| formula | symmetry | system | method | remark | result |
|---|---|---|---|---|---|
| CHOH on CsCl-structured RuSi(110), mixed Ru/Si termination | - | - | optB88-vdW//rev-vdW-DF2 | the same calculation in rev-vdW-DF2 missed its lab check | formation energy relative to CH4(g), H2O(g) and H2(g) 1.64 eV |
| dissociative ionization of gas-phase WF5(OH) by electron impact to give WF4(OH)⁺ + F + 2e⁻ | - | - | ωB97M-V//ωB97X-D3(BJ) | not checked against measurements | minimum energy thermochemically required for the reaction at 0 K 13.29 eV |
| bare C54-TiSi2(001) | - | C atom (bonded to 3 H and O) of intact adsorbed MeOH, coverage 0.64 per nm² | r2SCAN ΔSCF on r2SCAN+rVV10 geometries | its lab check passed, but had no case like this; the thin slab distorts; the surface is metastable, as it has a lower form | carbon 1s electron binding energy below the Fermi level after calibration against a single experimental peak 287.43 eV |
| substrate-free Hf0.5Zr0.5O2 film 8 cation layers thick, cut parallel to the (011) plane of the monoclinic P21/c crystal | - | Hf and Zr in alternate planes, at +1.5% biaxial strain, bare | LDA on r2SCAN+rVV10 geometries | not checked against measurements | surface energy per unit area (mean of both faces, relative to the equally strained crystal) 1.69 J/m2; E − E_bulk(monoclinic P21/c, unstrained) 540.3 meV per cation; energy of the bulk counterpart under the same strain above the strain-free bulk P21/c phase 31.0 meV per cation; absolute vacuum-level difference between the two surfaces 0.03 eV |
| Si–N bond-breaking reaction between HF2⁻ and a cluster mimicking silicon nitride (Si(NH2)2(OH)-NHSiH3) under aqueous conditions | - | 3 further explicit waters, etchant at 1 mol/L, associative path | ωB97M-V/C-PCM//B3LYP-D4 | this method missed its lab check; probably overstates the barrier, as another protonated group would leave first; ωB97M-V's Si-N barriers are far below those from measured etch rates | activation free energy at 25 °C (largest rise from the reactants or any earlier minimum) 76.7 kJ mol⁻¹; log10 of the Eyring rate constant per bond (s⁻¹) at 25 °C and 1 M etchant -0.6 |
| β-Ga2O3 | C2/m | W on Ga's site, in its lowest form at each charge | DD-r2SCAN | the supercell may bias an open shell's anisotropy; not checked against measurements | dE_f/dε_∥ ((001) biaxial strain, tension positive, charge state +2, E_F = E_VBM) -67 meV/%; rate of change of formation energy with axial tensile strain, stress applied along [100] only, charge +2, electron chemical potential at the valence band maximum 20 meV/% |
| the gas-phase reaction AlH(CH3)2 → Al(CH3)2 + H | - | - | a collision-limit estimate on ωB97M-V//PBE0-D3(BJ) with Lindemann falloff | not checked against measurements | log10 of the upper limit to the rate constant in s⁻¹ at 300 °C in 100 Pa of N2 -16.8 |
| Al(Me-amd)(CH3) adsorbed on Ru(0001) | - | Me-amd: N,N'-dimethylacetamidinate | rev-vdW-DF2 | - | sum of net atomic Bader charges over the adsorbate 0.24 e; work function change upon adsorption at one adsorbate per 1.02 nm² -0.98 eV; wavenumber of the stiffest harmonic adsorbate mode 3039 cm⁻¹ |
| bare Cu(100) surface | - | ordered monolayer of the sulfonic acid C18H38O3S (R-SO3H → RSO3* + ½ H2, R = octadecyl) | BEEF-vdW on rev-vdW-DF2 geometries | this kind of calculation missed its lab check | molecular areal density of lowest energy per molecule (candidates 3.94, 4.51 and 5.26) 4.51 molecules/nm² |
| cubic boron monoarsenide | - | Fe at the B position, charge +1, no free-carrier scattering, 1e20 defects/cm³, 300 K, relaxation-time approximation | r2SCAN + T-matrix and Boltzmann transport | this method missed its lab check on dopants that give free carriers | cut-off frequency below which phonon modes account for 50% of the lattice heat conduction 3.6 THz; mean free path below which phonons carry 50% of the heat 210 nm |
| decomposition of adsorbed CCN to adsorbed CN and adsorbed atomic carbon over the Si-terminated (011) surface of MnP-structured RhSi (lattice constants b < a < c) | - | - | rev-vdW-DF2 | - | carbon–carbon distance in the transition structure (bond being broken) 2.12 angstrom; magnitude of the TS imaginary frequency with the slab atoms held fixed 275 cm⁻¹; transition-state net Bader charge of the adsorbate -1.75 e; zero-point energy correction to the forward activation energy -0.06 eV |
| strontium-doped HfO2 in the polar Pca2_1 phase, Sr on 3.12% of cation sites with compensating V_O on 1.56% of O sites | - | (001) film at -2% biaxial strain, one quasi-random Hf31SrO63 cell, uniform polarization reversal with oxygen crossing the cation planes, through Pbcm | PBEsol | the same calculation in r2SCAN+rVV10 missed its lab check; real films switch at far lower fields | intrinsic coercive field from max. dE/dP along the path, forward switching 21.9 MV/cm; intrinsic coercive field from the maximum slope of the switching path, backward 21.0 MV/cm |
| (3 NH2 + NH3)/AlN(0001) with one adsorbate atop every surface Al | - | band of the antisymmetric N-H stretch of weakly hydrogen-bonded NH2 bonded to Al (6 modes per cell), 1.0 nm² cell | r2SCAN+rVV10 | the slab has an unscreened polarization field | lowest harmonic normal-mode frequency within the band 3576 cm⁻¹; harmonic wave number of the uppermost mode in the band 3589 cm⁻¹ |
| EtOH adsorbed on amorphous Al2O3 with 7.2 OH per nm² | - | coverage 0.90 per nm², intact | r2SCAN+rVV10 | one small patch, and a learned potential made the glass; the surface is metastable, as it has a lower form | adsorbate charge state from Bader charge analysis (net charge, electron gain negative) 0.00 e; adsorption-induced vacuum level shift -0.74 eV |
| gaseous WF5(NH2)⁻ | - | doublet, anion of: amidopentafluorotungsten | ωB97X-D3(BJ) | - | largest F–W–N bond angle 180 deg |
| gaseous GeMe3Et | - | name: ethyltrimethylgermane | binary-encounter-Bethe (BEB) theory on Hartree-Fock orbitals with an ωB97M-V threshold | not checked against measurements | maximum total electron-impact ionization cross section 17.9 Å²; electron energy at which the ionization cross section peaks 71 eV |
| amorphous InGaZnO4 (cooled at 270 K/ps) | - | In atom (neighbours O at 2.16, 2.23, 2.25, 2.32 and 2.34 Å; nearest metal Ga at 2.97 Å; 2.08 Å from the defect) with the most spin in its sphere at an O vacancy (charge +1; the missing O was bonded to 3 In and 1 Ga; nearest metals In at 2.1 Å, In at 2.3 Å, Ga at 2.7 Å, In at 2.8 Å and In at 3.6 Å) | r2SCAN | a learned potential made the glass; it may ionize in a larger cell; this form is never the stable one in HSE06 | s contribution to the local spin moment in the PAW sphere 0.164 electrons; on-site p spin magnetisation within the PAW radius 0.074 electrons; on-site d spin population (PAW sphere) 0.000 electrons |
| O vacancy near the SiO2/4H-SiC(11-20) interface | - | 4.0 Å into the amorphous SiO2 from interface 2, at a site bonded to 2 Si | HSE06 | one site in one model; not converged with the cell's size; this method missed its lab check | thermodynamic charge-state transition energy (+2/0) measured from the valence band top of 4H-SiC 0.75 eV; +2/0 ionization level below the CBM of 4H-SiC 2.39 eV; ε(+2/0) − E_VBM, a-SiO2 2.94 eV; trap depth below the conduction band of amorphous SiO2, +2/0 transition 4.53 eV |
| CoSi2 | Fm-3m | fluorite-type structure, in tension along [100], other stresses relaxed | r2SCAN | run without spin, though a magnetic state lies lower at the highest stress; past the first instability in r2SCAN | transverse strain perpendicular to the loading direction and to [010] at 30% tensile strain -7.7 %; transverse strain perpendicular to the loading direction and to [010] at 32.5% tensile strain -8.0 %; transverse strain perpendicular to the loading direction and to [010] at 35% tensile strain -8.3 %; transverse strain perpendicular to the loading direction and to [010] at 37.5% tensile strain -8.6 %; transverse strain perpendicular to the loading direction and to [010] at 40% tensile strain -8.8 %; transverse strain perpendicular to the loading direction and to [010] at 42.5% tensile strain -9.0 % |
| gas-phase reaction Ge(triaz)2 → Ge(triaz) + triaz | - | triaz: 1,3-diisopropyltriazenido | PBE0-D3(BJ) | not checked against measurements | ΔH_diss(298 K) of the bond 263.8 kJ mol⁻¹; reaction entropy at 298 K and 1 bar 228 J/(mol K) |
| otherwise H-covered 4H-SiC(000-1) | - | reaction H(g) + SiH2Cl* → SiH2* + HCl(g) (abstraction by a radical) at a surface C atom, a neighbouring C bears H, 0.98 nm² cell | rev-vdW-DF2//r2SCAN+rVV10 | not checked against measurements | E_ads before reaction (negative = bound) -0.10 eV; reaction energy with reactants and products at infinite separation 0.06 eV; pre-desorption reaction energy E_rxn (vs. separated reactants) -0.10 eV; desorption energy of the gas-phase product 0.16 eV |
| a free-standing (101) film of 6 cation layers cut from tetragonal (P42/nmc) ZrO2 | - | indexed on a 3.6 × 3.6 × 5.2 Å cell, bare, doped with 1 Sr for Zr and 1 O vacancy per 45 Å² cell, dopants in the second cation layer | PBEsol on r2SCAN+rVV10 geometries | not checked against measurements | solution energy E_sol referenced to NaCl-type SrO and monoclinic ZrO2 -0.674 eV per Sr; Δ(E_vac,near − E_vac,far) on doping (faces near to and far from the dopants) -0.78 eV |
| amorphous phase of In-Ga-Zn-O with 3:1:2 cation stoichiometry | - | Ga atom (bonded to 5 O at 1.84 to 2.10 Å), defect-free, quenched sample 2 | r2SCAN with semicore states | such values missed their lab check; a learned potential made the glass | gallium-71 quadrupolar coupling C_Q 12.6 MHz |
| a-HfO2 with 6.7 surface OH sites per nm² | - | band of the bend of OH bonded to two Hf (the 2nd highest in wavenumber of 5 such; 2 modes per cell), 1.2 nm² cell | r2SCAN+rVV10 | such values missed their lab check in r2SCAN+rVV10; one small patch, and a learned potential made the glass | lowest harmonic normal-mode frequency within the band 926 cm⁻¹; harmonic wave number of the uppermost mode in the band 956 cm⁻¹; harmonic frequency ω seen with the IR field perpendicular to the surface plane 927 cm⁻¹; ν̃_harm for in-plane polarised light 935 cm⁻¹ |
| gas-phase ion-pair formation e⁻ + GeMe2(OMe) → GeMe2⁺ + OCH3⁻ + e⁻ | - | - | r2SCAN-D4//ωB97X-D3(BJ) | not checked against measurements | minimum energy thermochemically required for the reaction at 0 K 9.02 eV |
| SiI3 adsorbate on the Si termination of HfSi(210) (axis convention b < c < a) | - | - | rev-vdW-DF2 | this method missed its lab check; an adsorbate has partly split; some starts fell apart, so it may be short-lived | formation energy relative to HI(g), SiH4(g) and H2(g) -4.71 eV |
| amorphous phase of In-Ga-Zn-O with 4:2:3 cation stoichiometry | - | O atom (bonded to 1 In and 2 Zn; 3.04 Å from the defect) at an O vacancy holding two H (charge 0; as two H on metals; the missing O was bonded to 3 In and 1 Zn; nearest metals Zn at 2.1 Å, In at 2.2 Å, In at 2.3 Å, In at 2.5 Å and Zn at 3.1 Å) | HSE06 on r2SCAN geometries | such values missed their lab check; a learned potential made the glass | ¹⁷O quadrupole coupling C_Q (eQV_zz/h) 4.56 MHz |
| bare Co(0001) surface | - | ordered monolayer of the thiol C8H18S (R-SH → RS* + ½ H2, R = octyl), 4.76 molecules per nm², 1 per cell | optB88-vdW on rev-vdW-DF2 geometries | not checked against measurements; noisy by about 0.05 eV | work function of the bare surface 5.24 eV |
| SiO2/strained-Si0.5Ge0.5(001) (in-plane lattice constant of Si) | - | mean line of the regular Si atoms inside the amorphous SiO2 in a stack | HSE06 ΔSCF | one small model of the interface; the alloy is an ordered stand-in; includes this model's interface dipole | silicon 2p core-electron binding energy (ref. Si0.5Ge0.5 VBM, single-line experimental calibration) 103.86 eV |
| water-induced Ge–O bond scission in aqueous Ge(OH)2F-OGe(OH)3 (a molecular model of GeO2) | - | 3 further explicit waters, in pure water, associative path | r2SCAN-D4/SMD//B3LYP-D4 | this method missed its lab check | ΔG(isolated reactants → Ge–O cleavage TS4) at 25 °C 12.1 kJ mol⁻¹; relative Gibbs energy of the post-reaction complex (25 °C, separated reactants as zero) -0.3 kJ mol⁻¹ |
| atomic hydrogen on Mo(110) | - | the most weakly bound atom of an adsorbed layer of 14.3 H atoms/nm² (8 per cell), with the others left on the surface, most stable site | rev-vdW-DF2 | - | lowest of three vibrational eigenfrequencies with only the H atom free to move 797 cm⁻¹; ν_mid(H) (middle of 3 modes, fixed host) 823 cm⁻¹; H vibrational frequency (highest of three modes, frozen lattice) 1240 cm⁻¹ |
| gaseous MoCl2Br3⁺ | - | singlet, cation of: tribromodichloromolybdenum | PBE0-D3(BJ)//ωB97X-D3(BJ) | a ground state's spin is unsure | E(triplet) − E(singlet) 0.28 eV |